Simulation summary

[r2SCAN+rVV10] cubic ZrB12(110)/cubic VN(100): interface separation energy = 2.23 J/m^2, d_min (film–substrate) = 1.51 Å, work function of the film minus that of the substrate = 0.393 eV